{"formula": "trigonal Cl9Mn2SnTl3", "sg": "P-3m1, No. 164", "xc": "r²SCAN+U+rVV10", "absolute value of the spin moment μ_S at the Mn site (SOC included) [Bohr magnetons]": 4.41}
{"formula": "triclinic KNpO8S2", "sg": "P-1, No. 2", "xc": "DFT-r2SCAN", "calculated E_g [eV]": 2.10}
{"formula": "tetragonal Sn2Ta5V", "sg": "P-4m2, No. 115", "xc": "DFT-r2SCAN", "DOS at the Fermi level (SOC included) [per eV per atom]": 0.93}
{"formula": "ZnMoTeO6", "sg": "P21212", "xc": "r²SCAN+rVV10", "ratio of bulk modulus to shear modulus": 2.08, "longitudinal sound velocity [km s⁻¹]": 4.59, "speed of sound (transverse waves) [km s⁻¹]": 2.48, "mean sound speed [km s⁻¹]": 2.77, "θ_D [K]": 352, "theoretical minimum κ_L [W/m·K]": 0.97}
{"formula": "cubic Pd7Sc", "sg": "Fm-3m, No. 225", "xc": "DFT-r2SCAN", "reflectance at 450 nm [%]": 57, "reflectance at 550 nm [%]": 56, "reflectance at 633 nm [%]": 59, "reflectance at 650 nm [%]": 60}
{"formula": "rhombohedral Rh2Te3", "sg": "R-3c, No. 167", "xc": "DFT-r2SCAN", "average volume per atom [Å³/atom]": 23.2}
{"formula": "LaO3Yb perovskite", "xc": "DFT-r2SCAN", "E_hull [meV/atom]": 0.0, "cohesive energy per atom [eV/atom]": 6.47, "density [g cm⁻³]": 8.10, "formation energy with SOC [eV/atom]": -3.602}
{"formula": "ZrMn2CP", "sg": "Cmcm", "xc": "DFT-r2SCAN", "Fermi-level density of states [per eV per atom]": 0.50}
{"formula": "tetragonal Cr2VW", "sg": "P4/mmm, No. 123", "xc": "DFT-r2SCAN", "calculated electronic band gap E_g with SOC included [eV]": 0.00}
{"formula": "SrBiGaO5", "sg": "C2/c", "xc": "DFT-r2SCAN", "nearest-neighbour Ga–O distance [Å]": 1.85, "nearest-neighbour Bi–O distance [Å]": 2.06, "nearest-neighbour Sr–O distance [Å]": 2.43}
{"formula": "rhombohedral GeSe3Te3Y8", "sg": "R-3m, No. 166", "xc": "DFT-HSE06", "calculated E_g [eV]": 0.00}
{"formula": "Sc7Ge2Te2", "sg": "Imm2", "xc": "DFT-r2SCAN", "V_zz at the Ge nucleus [×10²¹ V/m²]": -7.69, "(V_xx − V_yy)/V_zz at the Ge site": 0.35, "magnitude of C_Q(Ge) [MHz]": 36.4, "frequency of the uppermost Ge NQR line [MHz]": 6.01}